Calculated properties

Formula	Symmetry	Case	Functional	Remark	Result
Al	Fm-3m	Si_Al-N_i pair, 108-site supercell, 3.34 Å apart, sharing 2 host neighbours, N beside 4 Al	r2SCAN	not checked against measurements	binding energy (positive for attraction) 0.068 eV
Al2Cu	I4/mcm	interstitial-interstitial H–O complex, θ phase structure, 96-site supercell, 1.04 Å apart, sharing 2 host neighbours, H beside 3 Al, O beside 3 Al	r2SCAN	not checked against measurements	binding energy (positive for attraction) -1.765 eV
Cu	Fm-3m	pair of substitutional W and Cl atoms on the Cu sublattice, 108-site supercell, 2.47 Å apart, on lattice sites 2.53 Å apart, sharing 4 host neighbours	r2SCAN	this method missed its lab check on indium's pairs in Cu and Ag	binding energy (positive for attraction) -0.080 eV
single Zr atom on freestanding monolayer 1H-MoS2 with one Mo and three adjacent S atoms removed from the upper face	-	-	RPBE on r2SCAN+rVV10 geometries	the same calculation in r2SCAN+rVV10 missed its lab check	binding strength at the deepest site, measured from the isolated atom (positive if bound) 7.67 eV; energy relative to an adatom on the pristine sheet at its deepest site -5.15 eV